First-principles data

Crystal & System & Theory & Remark & Result \\
\hline
CH3(ads) on Si-terminated MoSi2(112), tetragonal phase & - & optB88-vdW//rev-vdW-DF2 & the same calculation in rev-vdW-DF2 missed its lab check & binding energy to the surface (negative if bound) -2.82 eV; formation energy referenced to gas-phase CH4 and H2 -0.41 eV \\
Fe(CO)5 on α-cristobalite SiO2(101) with 4.9 single silanols per nm² & coverage 0.61 per nm², intact & r2SCAN+rVV10 & this method missed its lab check & ΔE_ads (negative means binding) -0.54 eV \\
Hf(OEt)4 adsorbed on amorphous Al2O3 with 7.2 OH per nm² & coverage 0.45 per nm², intact & rev-vdW-DF2//r2SCAN+rVV10 & not checked against measurements; one small patch, and a learned potential made the glass; counts from the monomer, though the vapour can be largely dimers; the surface is metastable, as it has a lower form; a bond of the surface opens & ΔE_ads (negative means binding) -2.36 eV \\
H2 adsorbed on Ru(0001) in the presence of 1.9 preadsorbed ethylbenzene molecules per nm² & 1.59 nm² cell, PhEt: ethylbenzene & r2SCAN+rVV10//rev-vdW-DF2 & the same calculation in rev-vdW-DF2 missed its lab check on clean surfaces; an adsorbed state may be short-lived & binding energy to the surface (negative if bound) -0.58 eV \\
CF3 adsorbed on fluorinated monoclinic HfO2(-111), with 18.3 F per nm² & coverage 0.76 per nm², intact & ωB97M-V//r2SCAN+rVV10 & not checked against measurements; the surface is metastable, as it has a lower form & ΔE_ads (negative means binding) -0.29 eV \\
RuO4 adsorbed at the bare (100) facet of TiN & coverage 0.86 per nm², intact & vdW-DF2 & the same calculation in r2SCAN+rVV10 missed its lab check; partly dissociated, with a bond stretched by over 18% & ΔE_ads (negative means binding) -8.00 eV \\
SiF2I2 adsorbed on the Si-terminated C54 TiSi2(111) surface & - & optB88-vdW//rev-vdW-DF2 & the same calculation in rev-vdW-DF2 missed its lab check & binding energy to the surface (negative if bound) -0.58 eV; formation energy referenced to gas-phase HF, SiH4, HI and H2 -4.48 eV \\
HI adsorbed on hydroxylated monoclinic ZrO2(-111), with 4.5 bridging OH per nm² & coverage 0.75 per nm², intact & ωB97M-V//r2SCAN+rVV10 & not checked against measurements; at best metastable, as a reacted form is lower in r2SCAN+rVV10 & ΔE_ads (negative means binding) -0.52 eV \\
HfCl4/anatase TiO2(101) adsorption system with a bare substrate & coverage 0.86 per nm², intact & ωB97M-V//r2SCAN+rVV10 & not checked against measurements & ΔE_ads (negative means binding) -2.72 eV \\
HfCl4 on Mo(110) precovered with 0.5 ML O in threefold hollow sites, (2×1) cell & coverage 0.89 per nm², intact & rev-vdW-DF2 & not checked against measurements; at best metastable, as a reacted form is lower in r2SCAN+rVV10 & ΔE_ads (negative means binding) -2.06 eV \\
Rh(CH2CHCH2)3 on the (111) surface of rhodium precovered with 3.8 NH species per nm² & 1.57 nm² cell & rev-vdW-DF2 & this method missed its lab check on clean surfaces & binding energy to the surface (negative if bound) -1.00 eV \\
C2H6 adsorbed on Si(111) with monolayer CH3 termination of the top Si atoms & coverage 0.87 per nm², intact & ωB97M-V//r2SCAN+rVV10 & not checked against measurements & ΔE_ads (negative means binding) -0.18 eV \\
SiH3(NEt2) adsorbed on bare Ge(100), with buckled dimers (p(2×2)) & coverage 0.78 per nm², intact & r2SCAN+rVV10 & this method missed its lab check & ΔE_ads (negative means binding) -1.41 eV \\
Al(CH3)2I adsorbed on Al-terminated Al3Ta(110) & - & r2SCAN+rVV10//rev-vdW-DF2 & the same calculation in rev-vdW-DF2 missed its lab check; some starts fell apart, so it may be short-lived & binding energy to the surface (negative if bound) -1.78 eV; ΔE_form (ref. Al(s), CH4(g), HI(g), H2(g)) -1.45 eV \\
CHF3 adsorbed on bare bixbyite In2O3(111) & coverage 0.56 per nm², intact & ωB97M-V//r2SCAN+rVV10 & not checked against measurements & ΔE_ads (negative means binding) -0.63 eV \\
O3 adsorbed on the clean α-MoO3(010) surface & coverage 0.77 per nm², intact & rev-vdW-DF2//r2SCAN+rVV10 & - & ΔE_ads (negative means binding) -0.16 eV \\
SiMe2(NMe2)2 adsorbed on AlN(0001), with NH2 on three in four of the top Al atoms and NH3 on the rest & coverage 1.00 per nm², intact & RPBE-D3//r2SCAN+rVV10 & not checked against measurements; the slab has an unscreened polarization field & ΔE_ads (negative means binding) -0.59 eV \\
SiH3N(C(CH3)(NCH3))(CH3) adsorbed on a silicon-terminated NiSi2(111) slab & - & optB88-vdW//rev-vdW-DF2 & the same calculation in rev-vdW-DF2 missed its lab check & binding energy to the surface (negative if bound) -1.17 eV; formation energy referenced to gas-phase CH4, NH3, SiH4 and H2 3.01 eV \\
SiMe3(NHSiMe3) adsorbed on bare Pt(111) & coverage 0.94 per nm², intact & r2SCAN+rVV10 & this method missed its lab check; at best metastable, as a reacted form is lower in r2SCAN+rVV10 & ΔE_ads (negative means binding) -1.13 eV \\
Al(CH2CHCH2)I2 adsorbed on the Al/Co-terminated CoAl(110) surface & - & optB88-vdW//rev-vdW-DF2 & the same calculation in rev-vdW-DF2 missed its lab check; an adsorbate has partly split; close to its periodic image, so may depend on the cell's size; some starts fell apart, so it may be short-lived & binding energy to the surface (negative if bound) -3.29 eV; ΔE_form (ref. Al(s), CH4(g), HI(g), H2(g)) -2.09 eV \\
adsorbed Si2H6 on the clean p(2×2)-reconstructed Si0.5Ge0.5(100) surface with buckled dimers & coverage 0.82 per nm², intact & r2SCAN+rVV10 & this method missed its lab check; one random arrangement of the alloy; at best metastable, as a reacted form is lower in r2SCAN+rVV10 & ΔE_ads (negative means binding) -0.63 eV \\